First-principles data

1. rhombohedral ScGaF6 [#148]: DFT (PBEsol) bulk modulus 16 GPa
2. Ba2ZnSeO6 [Fm-3m]: AM05 bulk modulus 126 GPa
3. cubic NaBaAlH6 [#216]: DFT (PBEsol) bulk modulus 34 GPa
4. rhombohedral CsRb2BiF6 [#146]: DFT (PBEsol) bulk modulus 23 GPa
5. orthorhombic InB3AsBi3 [#38]: MACE-MPA-0 (machine-learned potential) bulk modulus 55 GPa
6. trigonal Sc2InAl3N6 [#164]: PET-OMAD-S+D3(BJ) (machine-learned potential) bulk modulus 230 GPa
7. orthorhombic YRhAuIn [#47]: MACE-MPA-0 (machine-learned potential) (remark: doubtful: it relaxed to a cell whose proportions differ from the given one's by over 8%) bulk modulus 91 GPa
8. monoclinic Rb2LaBiTeS3 [#6]: PET-OMAD-S (machine-learned potential) bulk modulus 30 GPa
9. orthorhombic ScGa2N3 [#44]: DFT (PBEsol) bulk modulus 169 GPa
10. orthorhombic CsRb3TeHI [#44]: DFT (PBEsol) bulk modulus 12 GPa
11. monoclinic Sn2Zn2Se3Te [#5]: MACE-MPA-0 (machine-learned potential) (remark: doubtful: it relaxed to a cell whose proportions differ from the given one's by over 8%) bulk modulus 19 GPa
12. 3C-SiC: PET-OMAD-S (machine-learned potential) bulk modulus 213 GPa [lab value: bulk modulus = 224 GPa (β (cubic))]
13. HfTi2N2 [Immm]: DFT (PBEsol) bulk modulus 214 GPa
14. hexagonal LaHBrI [#186]: rVV10 bulk modulus 27 GPa
15. tetragonal La2Rh4NiPtB2 [#139]: PET-OMat-S (machine-learned potential) bulk modulus 158 GPa
16. cubic TiTaNb2 [#216]: PET-OMAD-S (machine-learned potential) bulk modulus 141 GPa
17. monoclinic RbSnS2F [#11]: DFT (PBEsol) bulk modulus 27 GPa
18. orthorhombic BeTe [#36]: DFT (PBEsol) bulk modulus 60 GPa [lab value: BeTe (F-43m): bulk modulus = 66.8 GPa]
19. rhombohedral Zr2GaC [#166]: DFT (PBEsol) bulk modulus 135 GPa
20. trigonal BaLaCu2Sb2 [#164]: DFT (PBEsol) bulk modulus 64 GPa
21. tetragonal CaLa2SnO [#123]: SevenNet-l3i5 (machine-learned potential) bulk modulus 58 GPa
22. tetragonal Ca3ZnN2O [#123]: DFT (PBEsol) bulk modulus 95 GPa
23. tetragonal ScPdGa5 [#123]: HSE06 hybrid DFT bulk modulus 90 GPa
24. Lu2BrClI4 [Pm]: PET-OMat-S+D3(BJ) (machine-learned potential) bulk modulus 15 GPa
25. Y2ScInO [P4/mmm]: DFT (PBEsol) bulk modulus 94 GPa
26. monoclinic Sc3H2FBr3I3 [#8]: HSE06+D3(BJ) bulk modulus 37 GPa
27. trigonal GaAl3As2Bi2 [#156]: DFT (PBEsol) bulk modulus 53 GPa
28. Rb4AuBr3 [Cmmm]: PET-OMAD-S (machine-learned potential) bulk modulus 13 GPa
29. monoclinic GaAlBiSb [#9]: PET-MAD-S 1.6 (machine-learned potential) bulk modulus 47 GPa
30. rhombohedral ScAuS2 [#166]: PET-MAD-S 1.6 (machine-learned potential) bulk modulus 68 GPa
31. MgSiAsP [I212121]: r2SCAN meta-GGA bulk modulus 73 GPa
32. HfTaPd10 [C2/m]: PET-MAD-S 1.6 (machine-learned potential) bulk modulus 161 GPa